Computed values

At the r²SCAN level, a substitutional chromium atom in diamond (carbon) (+1 charge state with 1 unpaired e⁻) (remark: rough, as its electronic state depends on the k-points) shows a shortest Cr–C distance around Cr (×4) of 1.78 Å.